Computed values

Formula & Space group & Case & Functional & Remark & Result & measured \\
\hline
AgCu2AsTe4 & I-42m, #121 & biaxially strained by -0.8% in the (001) plane & r²SCAN & without LO-TO splitting & highest optical phonon frequency at Γ 196 cm^-1 & - \\
Mg2BeSe3 & Cc, #9 & - & MACE-MPA-0 (machine-learned potential) & - & formation energy from the elements -1.07 eV/atom & - \\
Ta4Nb2C3 & P31m, #157 & - & GGA-PBEsol & - & single-crystal elastic constant C33 500.0 GPa; single-crystal elastic constant C44 120.3 GPa; isotropic Poisson ratio (VRH) 0.277; longitudinal wave velocity of the polycrystalline aggregate 5.894 km s⁻¹; transverse sound velocity v_t of the polycrystalline aggregate 3.276 km s⁻¹; θ_D from the mean sound velocity 454.2 K & - \\
Rb2AlH5 & P4/mmm & - & HSE & - & CBM effective mass 0.50 m0 & - \\
HfMo2Se5Te & Cm, #8 & - & optB86b-vdW & - & density of states N(E) averaged over approximately E_F ± 0.2 eV 0.294 states/eV per atom & - \\
double perovskite Ba2ScNbO6 & - & - & HSE06+BSE & - & binding energy of the lowest zero-momentum exciton 0.514 eV; refractive index at λ = 589 nm from the Bethe–Salpeter equation 2.326 & - \\
CoPt2Cu & P4/mmm, #123 & - & HSE & - & bulk modulus B 185 GPa & - \\
Cs2RbKI4 & Cmmm & - & GGA-PBEsol & - & transverse sound velocity v_t of the polycrystalline aggregate 1.158 km s⁻¹; θ_D from the mean sound velocity 103.6 K & - \\
Rb2AuCuSe2 & C2/m, #12 & -2% uniaxial strain parallel to [001] & LDA & - & volume per atom 30.9 Å³ per atom & - \\
Sr2AlAu & Amm2, #38 & - & r²SCAN & - & ρ 5.219 g cm⁻³; average nearest-neighbor distance 2.922 angstrom; unit-cell parameter a 4.579 angstrom; unit-cell edge length b 4.991 angstrom; lattice constant c 11.11 angstrom; ⟨d⟩ from the Al site to its 2 NNs 2.538 angstrom & - \\
ordered Mg0.25Cd0.75S0.75Se0.25 & P3m1, #156 & biaxially strained by -2.4% in the (0001) plane & r²SCAN & without LO-TO splitting & highest optical phonon frequency at Γ 338 cm^-1 & - \\
L12 Mn3Ge & Pm-3m & +2.4% uniaxial strain along [001], other dimensions held & GGA-PBEsol & without LO-TO splitting & highest optical phonon frequency at Γ 295 cm^-1 & - \\
zinc-blende ZnSe & F-43m & - & r2SCAN+D3(BJ)-ATM & - & computed E_gap 1.92 eV & band gap 2.58 eV (298 K) \\
AuPO4 & I-4 & - & HSE & doubtful & directionally averaged hole effective mass (harmonic mean) 2.687 m0 & - \\
LiAlO2 & R-3m, #166 & - & HSE & - & computed E_gap 5.66 eV & - \\
In4P3Te & Pm-3m, #221 & - & PET-OMAD-S (machine-learned potential) & - & volume per atom 22.6 Å³ per atom & - \\
Cd6ZnSe7 & R3m, #160 & - & B3LYP+SOC & - & computed smallest direct gap 1.584 eV & - \\
ordered K0.5Na0.5SbO2 & C2, #5 & - & r²SCAN & - & direction-averaged optical dielectric constant 3.536; polarization-averaged long-wavelength refractive index 1.880 & - \\
WPt3In2 & P4/mmm, #123 & at the lattice parameters of WNi3In2 & GGA-PBEsol & - & lowest ω_opt(Γ) (< 0 if imaginary) 81.89 cm^-1 & - \\
CdGa2Se4 & P-42m, #111 & - & TM & - & formation energy from the elements -0.57 eV/atom & - \\
HfCoP & P-6m2, #187 & - & r²SCAN & - & θ_D from the mean sound velocity 385.8 K & - \\
BaCaBeSb2 & Cmc21 & at 1.5 GPa & r2SCAN+SOC & - & computed smallest direct gap 0.478 eV & - \\
Cs2OsO2F4 & C2/m, #12 & - & r²SCAN & - & formation energy from the elements -2.26 eV/atom & - \\
ZnSiAs2 & R3m & at 1.5 GPa & r²SCAN & - & lowest ω_opt(Γ) (< 0 if imaginary) 65.86 cm^-1 & - \\